1. h-boron nitride, $\mathrm{Ti_{i}}$ defect: r2SCAN+rVV10 with HSE06 band edges (remark: a lower state may be missing) zero-phonon line energy E$_{ZPL}$ for capture of a hole by the defect with charge 0 3.88 eV, relaxation energy E$_{rel}$ (hole capture, initial charge 0) 0.48 eV, average phonon energy for hole capture in charge state 0 106 meV, lower bound to the Huang-Rhys S factor for hole capture at a centre in charge state 0 4.6, classical barrier height E$_{b}$ for nonradiative h⁺ capture at q = 0 5.96 eV, full width at half maximum of the emission band at 300 K for hole capture at charge 0 0.54 eV
2. reaction Ir(EtCp)(cod)* → Ir(cyclo[C(CHCH3)CHCHCHCH])(cod)* + H* on Ir(111) precovered with 1.2 (EtCp) per nm², 1.61 nm² cell, cod: 1,5-cyclooctadiene: rev-vdW-DF2 (remark: the barrier may be too high, as the path starts above the reactants' lowest state) TS C···H distance (bond cleavage) 1.54 Å, abs(ν$_{imag}$) at the TS, rigid slab 841 cm-1, net atomic Bader charges summed over the adsorbate in the transition state 0.11 e, zero-point energy contribution to the forward activation barrier -0.19 eV
3. SiH(NMe2)3 adsorbed on amorphous InGaZnO4 with 6.9 OH per nm², coverage 0.86 per nm², reacted: split into SiC6H18N3 (on O) and H (on Ga), 1 Si-H bond opened: HSE06-D3//r2SCAN+rVV10 (remark: not checked against measurements; one small patch, and a learned potential made the glass; the surface is metastable, as it has a lower form; other products may be lower) ΔE$_{ads}$, reactive, from the gas phase (exothermic < 0) -2.18 eV
4. arsenic–cesium neutral-atom pair in isolation, for the lowest state found, signed by the polarity of the cesium end: scalar-relativistic r2SCAN dipole moment at R = 1.3 Å 3.29 D, dipole moment at R = 1.4 Å 3.63 D, dipole moment at R = 1.5 Å 3.99 D, dipole moment at R = 1.6 Å 4.36 D, dipole moment at R = 1.8 Å 5.08 D, dipole moment at R = 2 Å 5.74 D